First-principles data

Q: What does DFT-PBEsol give for Sr2Y2Cu2SeSTe4 in Amm2, orthorhombic?
A: The median optical transition energy E_med is 3.753 eV and the formation energy referenced to the Cmcm phases of SrYCuSeTe2 and SrYCuSTe2 is 0.653 meV per atom.

Task: estimate the DFT-HSE06 result for the TiSiC2(11-20) surface in P3m1, trigonal (8.1 Å thick film).
Answer: computed Eg 1.79 eV

Q: What does DFT-r2SCAN give for MgHg3STe3 in Amm2, orthorhombic?
A: The Debye temperature from elastic wave velocities is 146.6 K.

Q: What does DFT-r2SCAN give for Au5BiS4 in P-1, triclinic?
A: The computed Eg^dir is 0.528 eV.

Q: What does DFT-HSE06 give for neutral antisite niobium on the aluminum sublattice in Sr3NbAl2O9 in P-3m1, trigonal (45-site supercell)?
A: The density of states within about 0.4 eV of the Fermi energy is 0.213 states/eV per atom.

Q: What does DFT-r2SCAN give for neutral antisite barium on the lithium sublattice in NaLiBa2H6 in P4/mmm, tetragonal (40-site supercell)?
A: The average nearest-neighbor outward relaxation at the defect site is 0.233 angstrom and the maximum host-atom displacement is 1.265 angstrom.

Task: estimate the TM result for the Ca6PdAu5(010) surface in Cmmm, orthorhombic (7.5 Å thick film) (remark: doubtful).
Answer: density of states within about 0.2 eV of the Fermi energy 0.544 states/eV per atom

Task: estimate the DFT-HSE06 result for a selenium-for-bromine substitution (site 3 of 4) in Sc7CBr12 in R3, rhombohedral (sublattice concentration 1/24).
Answer: density of states within about 0.4 eV of the Fermi energy 0.222 states/eV per atom

Task: estimate the DFT-PBEsol result for silver aluminum telluride (AgAlTe2) in P2_1/c, monoclinic.
Answer: formation energy per atom -0.25 eV/atom

Q: What does DFT-r2SCAN give for TiRh8 in I4/mmm, tetragonal?
A: The volume per atom is 13.9 Å^3/atom.

Task: estimate the SevenNet-0 (machine-learned potential) result for W substituting for Zr in Hf3Zr3NbN8 in R-3m (1 in 6) (remark: doubtful).
Answer: energy of substitution 3.62 eV

Task: estimate the HSE06+D3 result for a 2D form of Ag2HfCl6 in P-31m, trigonal (1 monolayer).
Answer: average nearest-neighbor distance 2.530 angstrom, vertical height h between the lowest and highest atoms 2.872 angstrom and length of lattice vector a 6.756 angstrom

Q: What does DFT-r2SCAN give for a lithium-for-gallium substitution in YAu2Ga2 in I4/mmm, tetragonal (sublattice concentration 1/10)?
A: The energy of substitution is -0.24 eV.

Task: estimate the DFT-r2SCAN result for the BaCuCrTe3(010) surface in P2_1/m, monoclinic (4.2 Å thick film).
Answer: surface energy per unit area 0.33 J/m^2

Q: What does TASK give for spinel nickel germanate?
A: The max. atomic spin moment ms is 1.675 Bohr magnetons.
As measured, it has an ordered moment of 2.2 μB (spinel, for Ni, neutron diffraction).

Task: estimate the DFT-PBEsol result for the Cs2ZrCl4Br2(001) surface in C2/m, monoclinic (12.2 Å thick film).
Answer: surface energy per unit area 0.04 J/m^2